At the r2SCAN level, interstitial hydrogen close to the interface of m-HfO2(001) with amorphous SiO2 (distance to interface 1 = 0.9 Å, in a-SiO2, CN(O) = 1 at q = +1, CN(Si) = 1 at q = -1) (remark: one site in one model; a metastable level in HSE06; the H stays a proton, with its electrons on the stack's own atoms; the same calculation in HSE06 missed its lab check) shows a transition level above valence band of monoclinic HfO2 (0/-1) of 2.00 eV.